Computed values

1. RuIn2 (space group P4/mmm): HSE06 bulk modulus 119 GPa
2. SnPtO4 (space group I41md): MACE-MPA-0 (machine-learned potential) bulk modulus 175 GPa
3. Sr2NaO2I (space group R-3m, rhombohedral): SevenNet-l3i5 (machine-learned potential) bulk modulus 38 GPa
4. WC-type ZrSe: PET-OMat-S (machine-learned potential) bulk modulus 115 GPa